Calculated properties

Calculations on a C atom (bonded to 3 H and C; one of 2 alike) of intact adsorbed iPrOH on monoclinic HfO<sub>2</sub> (-111) surface after fluorination (18.3 × 10¹⁴ F atoms/cm²) (coverage 0.76 per nm²) with r2SCAN ΔSCF on r2SCAN+rVV10 geometries (remark: not checked against measurements; the surface is metastable, as it has a lower form; a bond of the surface opens) yield a core-level C 1s binding-energy shift relative to C bonded to 3 H and C in gaseous iPrOH, a mean over 2 such atoms of 0.40 eV, an initial-state part of the C 1s shift (relative to C bonded to 3 H and C in gaseous iPrOH, a mean over 2 such atoms) of 1.33 eV and a final-state (screening) part of the C 1s shift (relative to C bonded to 3 H and C in gaseous iPrOH, a mean over 2 such atoms) of -0.93 eV.

Calculations on a C atom (in C5HCuF6O2; bonded to H and 2 C) of the adsorbed product of the step Si-H* + Cu(hfac)2 → Si-Cu(hfac)* + Hhfac on dimerized Si(100) (2×1) with a monolayer of H, one on each dimer atom (coverage 0.85 per nm²) with r2SCAN ΔSCF on r2SCAN+rVV10 geometries (remark: not checked against measurements; the product may have lower forms) yield a ΔBE(C 1s) vs. gas-phase CH<sub>4</sub> (reference C bonded to 4 H) of -1.62 eV, an initial-state contribution to the C 1s core-level shift relative to C bonded to 4 H in gas-phase CH<sub>4</sub> of 1.07 eV and a C 1s final-state shift (screening part only) vs. C bonded to 4 H in CH<sub>4</sub>(g) of -2.69 eV.

Calculations on a C atom (in C9H16HfN2; bonded to H, 2 C and Hf; one of 5 alike) of the adsorbed product of the step O-Hf(C5H5)(NMe2)2* + H → O-Hf(C5H5)(NMe2)(NMeCH2)* + H2 (earlier: HfCp(NMe2)3 binds at O-H and loses NMe2 as HNMe2) on hydroxylated α-cristobalite SiO<sub>2</sub>(101) (single silanols, 4.9 OH/nm²) (coverage 0.61 per nm²) with r2SCAN ΔSCF on r2SCAN+rVV10 geometries (remark: not checked against measurements; the product may have lower forms) yield a C 1s core-level shift with respect to C bound to H, 2 C and Hf in gas-phase CpHf(NMe2)3 of 0.22 eV.

With HSE06 ΔSCF on r2SCAN+rVV10 geometries, we obtain for a C atom (in a molecule with no bond to the surface; bonded to H, 2 C and Ru; one of 10 alike) of intact adsorbed RuCp2 on hydroxylated α-Al<sub>2</sub>O<sub>3</sub>(0001) surface with 15.3 bridging OH groups per nm² (coverage 0.73 per nm²) (remark: not checked against measurements) a core-level C 1s binding-energy shift (relative to C bonded to H, 2 C and Ru in gaseous RuCp2) of -0.88 eV.

Calculations on a C atom (in C4H13N2Si; bonded to 2 H, N and C; one of 2 alike) of the adsorbed product of the step N-SiH2(NEt2)* + NH2 → N-SiH(NH2)(NEt2)* + H (earlier: SiH2(NEt2)2 binds at N-H and loses NEt2 as HNEt2) on β-Si3N4(0001) with 6.0 NH2 and 6.0 NH per nm² (coverage 0.67 per nm²) with HSE06 ΔSCF on r2SCAN+rVV10 geometries (remark: not checked against measurements; the product may have lower forms) yield a C 1s BE shift vs. the C bonded to C, N and 2 H in bis(diethylamino)silane vapour of -1.23 eV.

Calculations on a C atom (bonded to 3 H and C; one of 4 alike) of intact adsorbed SiH3(NiPr2) on bare anatase TiO2(101) (coverage 0.86 per nm²) with PBEsol ΔSCF on r2SCAN+rVV10 geometries (remark: not checked against measurements) yield a C 1s core-level shift with respect to C bound to 3 H and another C in gaseous SiH<sub>3</sub>(NiPr<sub>2</sub>) of -0.25 eV.

Calculations on a C atom (bonded to 1 H at 1.09 Å and 3 C at 1.63 to 1.65 Å; bonded to the added H; 0.9 Å into the 4H-SiC from the interface at the Si face (0001) of 4H-SiC) at a regular C-C bond with added 2 H (charge +2; 0.1 Å into the 4H-SiC from the interface at the Si face (0001) of 4H-SiC) in a stack of model 4 of the polar SiO<sub>2</sub>/4H-SiC interfaces with r2SCAN ΔSCF on HSE06 geometries (remark: atoms' shifts narrowly missed their lab check; one small model of the interface; a bond of the stack has broken; the named bond stays whole, and another breaks) yield a C 1s binding energy minus its average over interior sites of the 4H-SiC without the defect of 3.71 eV.